Computed values

- trigonal Al5As5GaSb in P3m1, biaxially strained by -4.5% in the (0001) plane, cell otherwise fixed: WC (remark: doubtful: the gap is so narrow that the bands may be crossed or inverted) calculated smallest direct gap 0.443 eV
- trigonal ZrSn2Se6 (zirconium tin selenide) in P-3m1: HSE06+D3(BJ) calculated band gap 0.8 eV